Simulation summary

| formula | space group | case | theory | remark | extrinsic diffusion activation energy (fixed vacancy concentration) [eV] |
|---|---|---|---|---|---|
| NiSi | Pnma | Sb migration by the vacancy mechanism, on Si's site, paired with a vacancy of Si, axes b < a < c | PBEsol on r2SCAN geometries | the same calculation in r2SCAN missed its lab check; an upper bound | 1.10 |